DD-RSH-CAM gives Pb on Al's site in YAl3N4 (Cm) (an ordered alloy, on the 2a site with 4 N neighbours at a mean 1.96 Å) (remark: a charge may not be stable; this method missed its lab check on levels) an emission width at 300 K (hole capture at charge 0) of 0.60 eV.
HSE06 predicts that a manganese-on-aluminum substitution in Al2SbAs (No. 115) (an ordered alloy) (remark: this method missed its lab check on levels) has an emission width at 300 K (electron capture at charge 0) of 0.24 eV.
DD-RSH-CAM gives a cadmium-on-zirconium substitution in ZrSiO4 (No. 141) (remark: a charge may not be stable) an emission width at 300 K (electron capture at charge -1) of 0.83 eV.
HSE06 predicts that Co on Hf's site in HfZrO4 (P-1) (an ordered alloy) (remark: this method missed its lab check on levels) has an emission width at 300 K (electron capture at charge -1) of 0.68 eV.